* CdSe (P42/mnm), (101) surface, 11.2 Å film: DFT (r2SCAN) EA 4.26 eV [measured: CdSe (P63mc): electron affinity = 4.95 eV (approximate value)]
* AgH₃NBr (No. 11), (010) slab, thickness t = 11.8 Å: DFT (PBEsol) EA 2.76 eV
* RbAgH₂Br₄ (No. 23), (010) slab, thickness t = 12.1 Å: HISS EA 2.30 eV
* SnZrO₃ (No. 148), sheet, 3L: rVV10 EA 2.77 eV
* ScGaN2 (C2/m), (010) surface, 4.6 Å film: hybrid DFT (HSE06) (remark: doubtful: the cell's symmetry or starting geometry may have kept it from a lower structure) EA 3.66 eV
* BaBePH (No. 156), (11-20) slab, thickness t = 6.0 Å: DFT (r2SCAN) EA 2.31 eV
* hafnium germanate (No. 141), (110) slab, thickness t = 11.8 Å: DFT (r2SCAN) EA 3.95 eV
* ordered Hg₀.₅Zn₀.₅Se (No. 122), (110) slab, thickness t = 10.4 Å: hybrid DFT (HSE06) EA 4.28 eV